Simulation summary

When W2GeSi3 [Aem2] is calculated with r2SCAN meta-GGA, the electronic DOS in a window of about ±0.4 eV centered on the Fermi energy is 0.116 states/eV per atom.